Simulation summary

According to r²SCAN, neutral Ga on the Y site in cubic YGa3 (Pm-3m, No. 221) (periodic cell with 32 atoms) (remark: doubtful) has a density of states within about 0.4 eV of the Fermi level of 0.354 states/eV per atom.

According to r²SCAN, Fe-site Ru (next to 3 Fe and 5 Si) in cubic Fe11Si5 (Pm-3m, No. 221) (1 in every 22 substituted) (remark: doubtful) has a density of states within about 0.4 eV of the Fermi level of 0.656 states/eV per atom, a spin polarisation near the Fermi level of -34.13 %, a net spin moment of the cell of 38.72 μB and a largest spin moment on one atom of 2.801 μB.

At the r²SCAN level, a neutral Mo-site vacancy (next to 8 Mo) in tetragonal TaMo2 (P4/mmm, No. 123) (periodic cell with 24 atoms) shows a density of states within about 0.4 eV of the Fermi level of 0.694 states/eV per atom.

According to HSE, ZrS (P4/nmm) has a density of states within about 0.4 eV of the Fermi level of 0.494 states/eV per atom.